Calculated properties

BiTe3Zr4 [P-6m2, No. 187] / r2SCAN+D4 / average volume per atom: 24.4 A^3/atom